Simulation summary

1. Ga2CoSr2O7 (space group P-42_1m, tetragonal): HSE06 total magnetic moment per atom 0.00 μB/atom
2. KNaSO4 (space group P-3m1): r2SCAN total magnetic moment per atom 0.00 μB/atom
3. CuSrTeF (space group P4/nmm, tetragonal): HSE06 total magnetic moment per atom 0.00 μB/atom
4. V2CeSi2N (space group P4/mmm, tetragonal): PBE total magnetic moment per atom 0.00 μB/atom
5. RuNi2Se6 (space group Pca2_1, orthorhombic): r2SCAN total magnetic moment per atom 0.00 μB/atom
6. Be2Ba3Si2O9 (space group C2, monoclinic): r2SCAN total magnetic moment per atom 0.00 μB/atom
7. GaIrNbLi (space group F-43m, cubic): PBE total magnetic moment per atom 0.00 μB/atom
8. PbSiSe3 (space group P2_1/c, monoclinic): r2SCAN+rVV10 total magnetic moment per atom 0.00 μB/atom
9. Sn4Mn6TiAs2 (space group P6/mmm, hexagonal): r2SCAN total magnetic moment per atom 0.00 μB/atom
10. beryllium diboride (BeB2) (space group F-43m, cubic): PBE total magnetic moment per atom 0.00 μB/atom
11. SrIr2In2 (space group I4/mmm): r2SCAN total magnetic moment per atom 0.00 μB/atom
12. MnNbP (space group Pnma, orthorhombic): PBE total magnetic moment per atom 0.00 μB/atom
13. AlRe (space group P4/nmm, tetragonal): r2SCAN total magnetic moment per atom 0.00 μB/atom
14. YTlO3 (space group R-3, rhombohedral): r2SCAN total magnetic moment per atom 0.00 μB/atom
15. Cu3Mn3GeP2 (space group P-62m, hexagonal): r2SCAN total magnetic moment per atom 0.00 μB/atom
16. NiMn2As (space group Cmcm, orthorhombic): r2SCAN total magnetic moment per atom 0.00 μB/atom
17. NiBaC2 (space group Amm2, orthorhombic): r2SCAN total magnetic moment per atom 0.00 μB/atom
18. ZnAuLa (space group P6_3/mmc, hexagonal): PBE total magnetic moment per atom 0.00 μB/atom
19. Hg2GeF6 (space group C2/m, monoclinic): r2SCAN+rVV10 total magnetic moment per atom 0.00 μB/atom
20. Mn2Bi2Se5 (space group P-3m1, trigonal): r2SCAN+rVV10 total magnetic moment per atom 0.00 μB/atom
21. rubidium hexafluorosilicate (Rb2SiF6) (space group P-3m1, trigonal): r2SCAN+rVV10 total magnetic moment per atom 0.00 μB/atom
22. NbRh (space group P4/mmm): PBE total magnetic moment per atom 0.00 μB/atom
23. PbNiO3 (space group Pnma): r2SCAN total magnetic moment per atom 0.00 μB/atom
24. Sn3Fe2K2O10 (space group R3, rhombohedral): r2SCAN+U total magnetic moment per atom 0.00 μB/atom